First-principles data

According to r2SCAN, an In atom (bonded to 5 O; to 6 O without the defect; 2.42 Å from the defect) at an O vacancy (charge 0; the missing O was bonded to 1 In, 1 Ga and 2 Zn; nearest metals Ga at 1.7 Å, Zn at 2.0 Å, In at 2.4 Å, Zn at 2.5 Å and Ga at 3.2 Å) in a-In–Ga–Zn–O with cation ratio In:Ga:Zn = 3:2:1 (remark: not checked against measurements; a learned potential made the glass; with the core hole its sign may differ) has an initial-state contribution to the In 1s binding energy shift from the average over In atoms in the defect-free film of -0.10 eV and an In 1s binding energy shift in the initial-state approximation, relative to the same atom without the defect of 0.20 eV. At the r2SCAN level, an In atom (bonded to 6 O; 3.68 Å from the defect) at interstitial H (charge +1; as a hydroxyl; nearest metals In at 2.4 Å, In at 2.7 Å, In at 2.7 Å, In at 2.8 Å and In at 2.8 Å) in amorphous-phase In2O3 (remark: not checked against measurements; a learned potential made the glass; without the cell's charged background, about 0.2 eV higher per unit of positive charge; with the core hole its sign may differ) shows an initial-state contribution to the In 1s binding energy shift from the average over In atoms in the defect-free film of 0.26 eV and an In 1s binding energy shift in the initial-state approximation, relative to the same atom without the defect of -0.01 eV. At the r2SCAN level, an In atom (bonded to 6 O; 3.39 Å from the defect) at interstitial H (charge -1; as H on metal; nearest metals In at 1.9 Å, In at 2.0 Å, In at 2.9 Å, In at 3.1 Å and In at 3.3 Å) in amorphous In-Zn-O with In:Zn = 5:1 (remark: not checked against measurements; a learned potential made the glass; usually not the lowest form at this charge; includes a lasting rearrangement of the glass; without the cell's charged background, about 0.2 eV higher per unit of positive charge; with the core hole its sign may differ) shows an initial-state contribution to the In 1s binding energy shift from the average over In atoms in the defect-free film of -0.15 eV and an In 1s binding energy shift in the initial-state approximation, relative to the same atom without the defect of 0.10 eV.